Calculated properties

According to PET-MAD-S 1.6 (machine-learned potential), orthorhombic As₃InS₆ (No. 36) has a volume per atom of 25.7 A^3/atom.
According to DFT-HSE06, tetragonal Hf₅Cd₄Al (No. 123) ((001)-plane biaxial strain: +1.5%) has a volume per atom of 20.8 A^3/atom.
At the DFT-PBEsol level, Ag3GeS4 (Pmn21) (+2% uniaxial strain along [001]) shows a volume per atom of 21.6 A^3/atom.
At the DFT-r2SCAN level, trigonal ordered Sn₀.₅₆₂₅Si₀.₄₃₇₅ (No. 156) (4 GPa) shows a volume per atom of 26.4 A^3/atom.
At the r2SCAN+D3(BJ) level, triclinic C₉H₈BrNS (No. 2) (remark: doubtful: the cell's symmetry or starting geometry may have kept it from a lower structure) shows a volume per atom of 11.5 A^3/atom.
According to rev-vdW-DF2, hexagonal WTa₃Te₈ (No. 187) has a volume per atom of 26.6 A^3/atom.
At the BEEF-vdW level, hexagonal Ga₂GeN (No. 194) shows a volume per atom of 15.0 A^3/atom.
According to DFT-HSE06, rhombohedral NaTbTe₂ (No. 166) has a volume per atom of 32.0 A^3/atom.
At the PET-OMAD-S (machine-learned potential) level, trigonal Be₃Zn₃Se₄Te₂ (No. 156) shows a volume per atom of 21.4 A^3/atom.
According to rSCAN, tetragonal ordered ZnSe₀.₂Te₀.₈ (No. 82) has a volume per atom of 27.1 A^3/atom.
According to OFR2, Ti3AlC (Pm-3m) has a volume per atom of 14.3 A^3/atom.
According to DFT-r2SCAN, CsLaSTe (R3m) has a volume per atom of 37.9 A^3/atom.
According to DFT-r2SCAN, orthorhombic Re₅Fe (No. 65) has a volume per atom of 14.2 A^3/atom.
According to SevenNet-l3i5 (machine-learned potential), Re3Pt (Pm-3m) has a volume per atom of 15.0 A^3/atom.
According to PET-OMAD-S (machine-learned potential), tetragonal Au₂In₄Sn (No. 107) has a volume per atom of 22.7 A^3/atom.
At the DFT-PBEsol level, monoclinic Cu₂AgAsSeS₃ (No. 8) shows a volume per atom of 19.8 A^3/atom.